First-principles data

## Ag3TcBr2F6 (space group C2/m)
r2SCAN results
mean spins with what they induce (Tc): 2 μB

## barium yttrium iron oxide (Ba2YFe3O8) (space group No. 123)
r2SCAN+U results
volume: 13 Å³/atom

## UH2Te (space group No. 59)
r2SCAN results
formation energy: -0.7 eV/atom

## NaCuS4O14 (space group No. 14)
r2SCAN results
nearest neighbours (S–O): 1.42 Å
nearest neighbours (Cu–O): 1.85 Å
nearest neighbours (Na–O): 2.32 Å

## mercury molybdenum oxide (Hg2Mo2O7) (space group No. 13)
HSE06 results
computed band gap: 3.2 eV

## intermetallic HfFe8Al3 (space group No. 156)
r2SCAN results
plasma frequency: 1.82 eV
rms Fermi velocity: 1.87 ×10⁵ m/s
resistivity times mean free path: 30.9 ×10⁻¹⁶ Ω m²
lowest plasma frequency: 1.24 eV
highest plasma frequency: 2.05 eV
resistivity times mean free path along best axis: 25.1 ×10⁻¹⁶ Ω m²

## magnesium cobalt oxide (Mg3Co2O7) (space group No. 36)
r2SCAN+U shifted to the HSE06 gap results
computed onset above band gap: 0.20 eV
onset of direct absorption at 10 per μm: 2.14 eV
direct absorption at 589 nm: 8.2 per μm
efficiency of an ideal solar cell 0.5 μm thick by direct absorption: 23.5 %

## intermetallic Ir2Zn5 (space group No. 15), 193Ir Mössbauer spectrum
r2SCAN results
isomer shift against Ir metal (Ir): -0.59 mm/s